Calculated properties

Formula & Case & Functional & Remark & Result \\
\hline
ScF₃(100) at its fivefold site & ligand transfer F* + TiCl4 → Cl* + TiFCl3, which hands Cl to a top Sc atom (originally bonded to 5 F), 1.62 nm² slab cell & ωB97M-V//r2SCAN+rVV10 & r2SCAN+rVV10 missed its lab check on barriers; a higher saddle may lie on the way; a lower path may exist; a more strongly bound state lies off this path & overall barrier (largest rise from any state to a later one, desorption included) 1.52 eV \\
GaF3(01-12) at its fivefold site & ligand transfer F* + B(CH3)3 → CH3* + BF(CH3)2, which hands CH3 to a top Ga atom (originally bonded to 5 F), 2.01 nm² cell & ωB97M-V//r2SCAN+rVV10 & r2SCAN+rVV10 missed its lab check on barriers; a lower path may exist; a more strongly bound state lies off this path & overall barrier (largest rise from any state to a later one, desorption included) 1.11 eV \\
GaN(10-10), with one NH2 on each top Ga and one H on each top N & etch step *Ga + *NH2 + HF(g) + H2O(g) → *Ga-F + H2O(g) + NH3(g) (HF turning NH2 into NH3, with H2O as the proton's relay), 0.99 nm² cell & HSE06-D3(BJ)//r2SCAN+rVV10 & not checked against measurements; a better way to the gas may need less & overall barrier (largest rise from any state to a later one, desorption included) 0.90 eV \\
migration of the P atom deeper into Pt at its (111) surface & P areal density 2.1 nm⁻², initial state: most stable surface site, final state: most stable subsurface site no deeper than 2.15 Å & RPBE on rescaled rev-vdW-DF2 geometries & not checked against measurements; the highest saddle may be that of a move along the surface & overall barrier (without zero-point energy) 1.29 eV \\
hydrogen diffusion from below toward the Ru(101̄1) surface & H adlayer at 15.1 at./nm² (10 at./cell), only the most weakly held atom starting below the surface, from its energetically preferred site within a depth of 2.15 Å to its preferred surface site & RPBE on rescaled rev-vdW-DF2 geometries & not checked against measurements; the saddle leads to a state with another adatom moved & overall barrier (without zero-point energy) 0.42 eV \\
inward diffusion of F at the N-terminated ε-TaN(10-11) surface & 1.2 F atoms/nm², from its most stable site on the surface to that up to 2.15 Å deep & RPBE on rescaled rev-vdW-DF2 geometries & not checked against measurements; the saddle leads to a state with a displaced host atom & overall barrier (without zero-point energy) 5.12 eV \\
P out-diffusion at the Al/Sc-terminated Al₃Sc(111) surface & P coverage 1.1 nm⁻², lowest-energy subsurface site (depth ≤ 2.15 Å) → lowest-energy adsorption site & rev-vdW-DF2 & not checked against measurements; a host atom moved far off its site; metastable, as a structure with a displaced host atom lies over 1 eV lower; the saddle leads to a state with a displaced host atom & overall barrier (without zero-point energy) 0.08 eV; zero-point correction to the barrier -0.02 eV \\
inward diffusion of F at the Si-terminated (021) facet of C49-TiSi₂ & axes a < c < b, 1.2 F atoms/nm², from its most stable site up to 2.37 Å deep to that 2.37 to 4.73 Å deep & r2SCAN+rVV10 on rescaled rev-vdW-DF2 geometries & not checked against measurements; the real surface would probably be partly covered by its own adatoms; a host atom moved far off its site; metastable, as a structure with a displaced host atom lies lower; a lower route may have been missed & overall barrier (without zero-point energy) 1.09 eV \\
InF₃ (011̄2) & ligand transfer F* + CCl4 → Cl* + CFCl3, which hands Cl to a top In atom (originally bonded to 6 F), 1.17 nm² slab cell & r2SCAN+rVV10 & this method missed its lab check on barriers; includes a rearrangement after desorption; the saddle may be that of another motion & overall barrier (largest rise from any state to a later one, desorption included) 1.05 eV \\
F diffusion away from the bulk at the Sc-terminated ScSi(010) surface & axes c < a < b, 1.7 F atoms/nm², from its most stable site 2.15 to 4.3 Å deep to that up to 2.15 Å deep & r2SCAN+rVV10 on rescaled rev-vdW-DF2 geometries & not checked against measurements & overall barrier (without zero-point energy) 1.91 eV \\
H/Ge(001)-(2×1) & reaction Cl(g) + H* → HCl(g) (abstraction by a radical) at a surface Sn atom next to Ge, in-plane supercell area 2.56 nm² & RPBE//r2SCAN+rVV10 & r2SCAN+rVV10 missed its lab check on barriers; no saddle was found & overall barrier (largest rise from any state to a later one, desorption included) 0.00 eV \\
CdF₂ (111) & ligand transfer F* + TiCl4 → Cl* + TiFCl3, which hands Cl to a top Cd atom (originally bonded to 7 F), 1.50 nm² slab cell & RPBE//r2SCAN+rVV10 & r2SCAN+rVV10 missed its lab check on barriers; a higher saddle may lie on the way; a more strongly bound state lies off this path & overall barrier (largest rise from any state to a later one, desorption included) 0.56 eV \\
N diffusion into the Si/Ti-terminated TiSi(210) surface & axes b < c < a, the most weakly bound atom of an adsorbed layer of 5.1 N atoms/nm² (5 per cell), with the others left on the surface, from its most stable site on the surface to that up to 2.15 Å deep & rev-vdW-DF2 & not checked against measurements & overall barrier (without zero-point energy) 1.14 eV; zero-point correction to the barrier -0.02 eV; rate prefactor (300 °C) 5.6e+12 s⁻¹ \\
F diffusion into the Co/Si-terminated CoSi(100) surface & 5.1 at./nm² of adsorbed F (4 per simulation cell), surface-to-subsurface migration of the weakest-bound atom between its most stable sites, final depth up to 2.15 Å, others as surface spectators & BEEF-vdW on rescaled rev-vdW-DF2 geometries & not checked against measurements; the saddle leads to a state with another adatom moved & overall barrier (without zero-point energy) 4.80 eV \\
inward diffusion of Si at the Al-terminated γ-TiAl(110) surface & indices of the four-atom cell, 1.5 Si atoms/nm², from its most stable site on the surface to that up to 2.15 Å deep & r2SCAN+rVV10 on rescaled rev-vdW-DF2 geometries & not checked against measurements; the slab may have a lower magnetic state; metastable, as a structure with a displaced host atom lies lower; a whole plane shifted sideways, so it may depend on the slab's size; a lower route may have been missed; the saddle leads to a state with a displaced host atom & overall barrier (without zero-point energy) 2.13 eV \\
Ge(100)-2×1 with the dangling bond of every dimer atom saturated by one H & etch step (*Ge)2(*GeH)Ge• + F2(g) → (*Ge)2(*GeH)GeF + F(g) (the dangling bond taking F from F2), A_cell = 1.28 nm² & HSE06-D3(BJ)//r2SCAN+rVV10 & this method missed its lab check on barriers; no saddle was found; other bonds change too; semilocal DFT tends to lower or remove radicals' barriers & overall barrier (largest rise from any state to a later one, desorption included) 3.15 eV \\
OH-covered SiO₂ (101) surface (α-cristobalite model) with 4.9 (Si-O)3Si-OH groups per nm² & etch step (*NH)3SiF + HF(g) + HF(g) → (*NH)2SiF2 + *NH2 + HF(g) (HF breaking the Si-N back bond, with a second HF as the proton's relay; NH in place of three of the site's O neighbours), 1.63 nm² slab cell & rev-vdW-DF2//r2SCAN+rVV10 & r2SCAN+rVV10 missed its lab check on barriers; a better way to the gas may need less; a higher saddle may lie on the way; the saddle covers only a later part of the step & overall barrier (largest rise from any state to a later one, desorption included) 0.78 eV \\
m-ZrO₂(1̄11) carrying 2.3 terminal OH/nm², 2.3 bridging OH/nm² and 2.3 H₂O/nm² & reaction O-H* + ZrCp(NMe2)3 → O-Zr(C5H5)(NMe2)2* + HNMe2 (first ligand exchange), in-plane supercell area 1.33 nm² & r2SCAN+rVV10 & this method missed its lab check on barriers; a lower path may exist; includes a rearrangement after desorption & overall barrier (largest rise from any state to a later one, desorption included) 0.19 eV \\
hydroxylated wurtzite ZnO(0001) with 5.6 bridging OH/nm² & reaction O-H* + In(acac)3 → O-In(acac)2* + Hacac (first ligand exchange), in-plane supercell area 1.08 nm² & rev-vdW-DF2//r2SCAN+rVV10 & r2SCAN+rVV10 missed its lab check on barriers; a higher saddle may lie on the way; the polar slab has an unscreened field & overall barrier (largest rise from any state to a later one, desorption included) 1.65 eV \\
F diffusion away from the bulk at the Si-terminated ZrSi₂(021) surface & axes c < a < b, 1.6 F atoms/nm², from its most stable site 2.58 to 5.16 Å deep to that up to 2.58 Å deep & RPBE on rescaled rev-vdW-DF2 geometries & not checked against measurements; the saddle leads to a state with a displaced host atom & overall barrier (without zero-point energy) 0.30 eV \\
α-AlF₃(011̄2) at the pentacoordinated surface site & ligand transfer F* + AlCl(CH3)2 → Cl* + AlF(CH3)2, which hands Cl to a top Al atom (originally bonded to 5 F; already with 1 Cl in place of as many F), 1.92 nm² slab cell & ωB97M-V//r2SCAN+rVV10 & r2SCAN+rVV10 missed its lab check on barriers; a lower path may exist; a more strongly bound state lies off this path; other bonds change too; the ligand ends on another atom; the products lie above the transition state; the saddle covers only part of the step; the saddle may be that of another motion & overall barrier (largest rise from any state to a later one, desorption included) 2.08 eV \\
fluorinated (1̄11) surface of monoclinic HfO₂ with 18.3 F atoms per nm² & ligand transfer F* + AlCl2(CH3) → Cl* + AlFCl(CH3), which hands Cl to a top Hf atom (originally bonded to 5 F and 3 O), 1.31 nm² slab cell & ωB97M-V//r2SCAN+rVV10 & r2SCAN+rVV10 missed its lab check on barriers; a higher saddle may lie on the way; a lower path may exist; a more strongly bound state lies off this path; other bonds change too; the barrier may be largely the molecule's release from another site; the starting site has a lower form; the surface is metastable, as it has a lower form & overall barrier (largest rise from any state to a later one, desorption included) 1.89 eV \\
inward fluorine diffusion at IrSi(011) (Si-terminated) & cell axes with b < a < c, weakest-bound atom of 5.1 F/nm² adsorbed (4 per cell), the other adatoms kept on the surface, from the most stable surface site into the most stable site within the top 2.15 Å & r2SCAN+rVV10 on rescaled rev-vdW-DF2 geometries & not checked against measurements; a lower route may have been missed & overall barrier (without zero-point energy) 5.68 eV \\
unpassivated β-Ga₂O₃ (010) surface & etch step *Ga + *OH + HF(g) → *Ga-F + H2O(g) (HF turning OH into H2O; once the site has reacted with 1 HF), A_cell = 1.37 nm² & rev-vdW-DF2//r2SCAN+rVV10 & not checked against measurements; a higher saddle may lie on the way; includes a rearrangement after desorption; the surface is metastable, as it has a lower form & overall barrier (largest rise from any state to a later one, desorption included) 1.56 eV \\
migration of the F atom deeper into Rh at its (100) surface & 10.4 at./nm² of adsorbed F (6 per simulation cell), surface-to-subsurface migration of the weakest-bound atom between its most stable sites, final depth up to 2.15 Å, others as surface spectators & RPBE on rescaled rev-vdW-DF2 geometries & not checked against measurements; the saddle leads to a state with another adatom moved & overall barrier (without zero-point energy) 2.53 eV \\
migration of the C atom deeper into Mo at its (100) surface & C areal density 1.3 nm⁻², initial state: most stable surface site, final state: most stable subsurface site no deeper than 2.15 Å & BEEF-vdW on rescaled rev-vdW-DF2 geometries & the same calculation in rev-vdW-DF2 missed its lab check & overall barrier (without zero-point energy) 3.87 eV \\
outward diffusion of C at the ferromagnetic Co(0001) surface & 2.1 C atoms/nm², from its most stable site 2.15 to 4.3 Å deep to that up to 2.15 Å deep & rev-vdW-DF2 & this method missed its lab check; a lower route may have been missed & overall barrier (without zero-point energy) 1.83 eV; zero-point correction to the barrier -0.03 eV; rate prefactor (300 °C) 8.6e+12 s⁻¹ \\
H diffusion away from the bulk at the Al-terminated Al₃Ti(110) surface & H coverage 10.0 nm⁻² (7 per cell), least strongly bound atom, lowest-energy site at depth 2.15–5 Å → lowest-energy subsurface site at depth ≤ 2.15 Å, others stay on the surface & rev-vdW-DF2 & not checked against measurements & overall barrier (without zero-point energy) 0.95 eV; zero-point correction to the barrier -0.01 eV; rate prefactor (300 °C) 8.3e+12 s⁻¹ \\
bare (111) surface of cubic bixbyite Y₂O₃ & etch step *OH + *OH → *O + H2O(g) (H2O forming from OH and a neighbouring OH; once the site has reacted with 2 HCl), A_cell = 1.94 nm² & RPBE//r2SCAN+rVV10 & not checked against measurements; a better way to the gas may need less; the initial surface may have a lower form; the saddle may be that of another motion & overall barrier (largest rise from any state to a later one, desorption included) 2.71 eV \\
C diffusion into the Al-terminated θ-CuAl₂(001) surface & C areal density 1.4 nm⁻², from the energetically preferred site in the top 2.15 Å to that 2.15–5 Å below the surface & BEEF-vdW on rescaled rev-vdW-DF2 geometries & not checked against measurements & overall barrier (without zero-point energy) 0.45 eV \\
otherwise clean GaSb(110) & reaction C2H5* → H* + C2H4(g) (β-hydride elimination; the group's β H atom goes to a surface Sb atom that is three or more bonds from its site) at two bonded surface atoms (Ga-C2H5 and bare Sb), 1.58 nm² cell & RPBE//r2SCAN+rVV10 & not checked against measurements; the path ends above the lowest product, and the step's own rise may be far lower & overall barrier (largest rise from any state to a later one, desorption included) 1.97 eV \\
(0001) β-Si₃N₄ bearing 6.0 Si-H bonds and 6.0 NH groups per nm² & etch step (*N)2(*NH)SiH + HF(g) + H2O(g) → (*N)(*NH)SiHF + *NH + H2O(g) (HF breaking the Si-N back bond (to *N), with H2O as the proton's relay), A_cell = 1.50 nm² & HSE06-D3(BJ)//r2SCAN+rVV10 with a CCSD(T) cluster correction & r2SCAN+rVV10 missed its lab check on barriers; a better way to the gas may need less & overall barrier (largest rise from any state to a later one, desorption included) 1.02 eV \\